First-principles data

optB88-vdW run on ordered VW0.5Mo0.5S4 [Pmm2] (remark: doubtful) finished: density of states within about 0.4 eV of the Fermi energy = 0.476 states/eV per atom
PBE+D3(BJ) run on MoSeTe [P63mc], sheet, 3 layers finished: cleavage energy = 0.7 J m-2
DFT (PBEsol) run on Y2AlSi2 [C2/m] finished: density of states within about 0.4 eV of the Fermi energy = 0.432 states/eV per atom
r2SCAN meta-GGA run on AgTlSe [Pnma], (010) surface, 9.2 Å film finished: computed bandgap = 1.5 eV
DFT (PBE) run on HfZr2TiN4 [R3m], neutral Zr vacancy (site 1 of 2), 32-atom cell finished: average nearest-neighbor outward relaxation at the defect site = 0.071 Å, largest displacement of a host atom = 0.087 Å
PET-OMat-S (machine-learned potential) run on ordered Sc0.5Al0.5N [P-3m1], titanium at the scandium position (site 1 of 2), 1 in every 12 substituted finished: substitution energy = 0.2 eV
DFT (PBEsol) run on KTiPBr [R3m], (11-20) surface, 7.5 Å slab (remark: doubtful: the cells may differ in a second way, such as a distortion that only some of them made, so their differences needn't come from the stated change) finished: electron affinity (EA) = 2.5 eV
optB86b-vdW run on B2 FeAl, (110) surface, 8.2 Å slab (remark: doubtful: it includes the strain energy of another functional's geometry) finished: surface formation energy = 2.3 J m-2
HSE06 hybrid DFT run on BSb [Fmm2], 2D form, layer count 3 (remark: doubtful: the cells may differ in a second way, such as a distortion that only some of them made, so their differences needn't come from the stated change) finished: IP = 5.1 eV
revPBE+D3(BJ) run on In3PAsSb [Imm2], (100) surface, 6.5 Å film finished: computed smallest direct gap = 0.747 eV
DFT-LDA run on NbMoCo2Si2 [Pmn21] (remark: doubtful: the average over energy may be far from the value at the Fermi level itself, and can even change the other way) finished: density of states within about 0.4 eV of the Fermi energy = 0.624 states/eV per atom
DFT (PBEsol) run on Ta2NbGe6 [C222], (001) surface, 13.5 Å film finished: electron work function = 4.4 eV